crystal; symmetry; system; theory; remark; result
beta-Si3N4; P63/m; interstitial Ir, net spin 1 μB at charge -2 and 0 μB at charge -3, in a metastable form at charge -3; r2SCAN meta-GGA; "one charge is never the lowest (negative U); such values missed their lab check"; spectral width of the emission at T = 0 K (h⁺ capture, initial q = -3) 0.54 eV
4H-SiC; P63mc; interstitial Si, net spin 0 μB at charge +4 and 1 μB at charge +3, in a metastable form at charge +4; HISS; "one charge is never the lowest (negative U); an unsure charge correction; such values missed their lab check"; free-to-bound emission linewidth at 0 K (electron capture in charge state +4) 0.39 eV
baddeleyite-type hafnium(IV) oxide; -; C_O defect, on the O site with 3 Hf neighbours at a mean 2.08 Å, net spin 0 μB at charge +4 and 1 μB at charge +3, in a metastable form at charge +3; HISS; "it has rearranged away from the named sites; the host also self-traps holes; such values missed their lab check"; spectral width of the emission at T = 0 K (h⁺ capture, initial q = +3) 0.67 eV
elemental silicon-I; -; C_i-H_i pair, net spin 1 μB at charge 0 and 0 μB at charge -1; r2SCAN meta-GGA; "one charge would lose its carrier to a band; such values missed their lab check"; spectral width of the emission at T = 0 K (h⁺ capture, initial q = -1) 0.13 eV